Computed values

## InReN2 (No. 122)
HSE06 results
calculated band-gap energy: 0.00 eV

## La2Bi4O8Te(001) surface (No. 123)
r²SCAN+rVV10 results
remark: may be polar
surface energy σ: 0.70 J m⁻²

## Er4Lu3Pd4 (No. 139)
r2SCAN results
remark: 4f moments left out
largest atomic magnetic moment: 0.07 Bohr magnetons
volume magnetization μ_0M: 0.00 T
magnitude of the spin polarization at the Fermi level: 0.00 %
energetic preference for ferromagnetism over the lowest-lying alternative ordering: -29 meV per magnetic atom

## Ba2La2Zn13 (No. 139)
r²SCAN+rVV10 results
mean atomic volume: 21.6 Å³ per atom

## La23GdO31Cl8F (No. 8)
r2SCAN results
remark: the magnetic order is undecided
largest atomic magnetic moment: 6.84 Bohr magnetons
volume magnetization μ_0M: 0.07 T
energetic preference for ferromagnetism over the lowest-lying alternative ordering: -1 meV per magnetic atom

## Mo2AlB2(100) surface (No. 127)
r2SCAN results
surface energy σ: 2.95 J m⁻²

## PrCrN3 (No. 15)
MS2 results
mean atomic volume: 15.3 Å³ per atom

## CsBaTa3Ru8In2Sn5 (Pmm2)
r²SCAN+rVV10 results
formation energy: -0.34 eV atom⁻¹

## La9Ta2PoO21 (No. 1)
r²SCANh results
calculated band-gap energy: 3.36 eV

## KV2O5 (No. 59)
PBEsol results
volumetric mass density: 3.23 g/cm3
energy relative to competing phases: -7 meV/atom

## Cu2Cd5GaS8 (P-42m)
r2SCAN results
mean atomic volume: 22.5 Å³ per atom

## RbY2CuS4 (No. 63)
r2SCAN results
formation energy: -1.93 eV atom⁻¹

## IrPd2BiSbTe (No. 62)
PBEsol results
mean atomic volume: 20.8 Å³ per atom

## Bi31TcAs16S32 (Pm)
r²SCAN+rVV10 results
mean atomic volume: 25.5 Å³ per atom

## Os4GeSi3 (No. 4)
r2SCAN results
volumetric mass density: 13.81 g/cm3
energy relative to competing phases: 51 meV/atom
cohesive energy E_c: 6.54 eV atom⁻¹

## Rb13Ag2P5 (No. 164), neutral V_Ag defect
r²SCAN+rVV10 results
vacancy-induced Δμ_tot: 1 Bohr magnetons

## K12(AsO5)(AsO4)3 (No. 1)
r²SCAN+rVV10 results
formation energy: -1.83 eV atom⁻¹

## TlIn2GaO5 (No. 194)
r2SCAN results
formation energy: -1.67 eV atom⁻¹

## BaIr2P2(10-11) surface (No. 154)
r2SCAN results
remark: may be polar
surface energy σ: 1.18 J m⁻²

## BiAsO3(102) surface (No. 13)
r2SCAN results
surface energy σ: 0.10 J m⁻²

## ZnBeSi2N4 (No. 7)
DD-r²SCANH with spin-orbit coupling results
calculated band-gap energy: 6.71 eV

## Ba3PtZrSe4S2 (No. 9)
r2SCAN results
net magnetization: 0.00 μB per atom

## Nb4WReB4 (P4/m)
r2SCAN results
mean atomic volume: 12.1 Å³ per atom

## NaTlSnO4 (No. 62)
HSE06 results
calculated band-gap energy: 1.80 eV